| crystal | system | functional | remark | ¹¹⁵In NQCC (C_Q) [MHz] |
|---|---|---|---|---|
| amorphous InGaZnO4 of low density (5.24 g/cm³) | In atom (bonded to 5 O at 2.07 to 2.25 Å), defect-free, quenched sample 6 | r²SCAN with semicore states | such values missed their lab check, which had only other elements; a learned potential made the glass | -323 |